Calculated properties

## ordered Hf0.5Zr0.5O2 in Pc, nitrogen–titanium complex (N_O–Ti_Hf), polar orthorhombic phase, Hf and Zr in alternate (001) planes, charge +1, on the O site with 2 Hf at 2.04 to 2.14 Å and 1 Zr at 2.17 Å
r2SCAN meta-GGA results
remark: such values missed their lab check
initial-state ΔBE(O 1s) vs. defect-free crystal (single atom at r = 3.1 Å from defect center): 0.06 eV
initial-state ΔBE(O 1s) vs. defect-free crystal (single atom at r = 3.4 Å from defect center): 0.10 eV
O 1s core-electron binding energy shift ΔCEBE referenced to defect-free bulk (initial-state model, mean of 2 atoms at a distance of 3.5 Å from the defect centre): 0.12 eV
initial-state ΔBE(O 1s) vs. defect-free crystal (single atom at r = 3.7 Å from defect center): 0.30 eV
initial-state O 1s core-level binding-energy shift relative to the perfect crystal (single atom 4.2 Å from the defect center, lower value of the 2 inequivalent sites at that distance): 0.24 eV
O 1s BE shift vs. defect-free bulk in the initial-state approximation (single atom 4.2 Å from the defect centre, higher-valued of 2 environments at this distance): 0.33 eV

## monoclinic hafnium oxide, lutetium–silicon complex (Lu_Hf–Si_Hf), charge -1
r2SCAN meta-GGA results
remark: such values missed their lab check
initial-state ΔBE(O 1s) vs. defect-free crystal (single atom at r = 3.1 Å from defect center): -0.71 eV
initial-state ΔBE(O 1s) vs. defect-free crystal (single atom at r = 3.4 Å from defect center): -0.32 eV
initial-state ΔBE(O 1s) vs. defect-free crystal (single atom at r = 3.7 Å from defect center): -0.97 eV
initial-state ΔBE(O 1s) vs. defect-free crystal (single atom at r = 3.8 Å from defect center): -0.35 eV
initial-state ΔBE(O 1s) vs. defect-free crystal (single atom at r = 3.9 Å from defect center): -0.15 eV
initial-state ΔBE(O 1s) vs. defect-free crystal (single atom at r = 4.3 Å from defect center): -0.79 eV